DFT results

1. near-interface H interstitial in the m-HfO2(001)/a-SiO2 stack, amorphous SiO2 layer, 0.5 Å away from interface 1, bonded to 1 oxygen when the charge is +1 and to 2 hafnium when it is -1: hybrid DFT (HSE06) (remark: one site in one model; a metastable level; the H stays a proton, with its electrons on the stack's own atoms; this method missed its lab check) transition level above valence band of monoclinic HfO2 (+1/0) 5.38 eV, transition level below conduction band of monoclinic HfO2 (+1/0) 0.30 eV, transition level above valence band of amorphous SiO2 (+1/0) 5.92 eV, transition level below conduction band of amorphous SiO2 (+1/0) 1.55 eV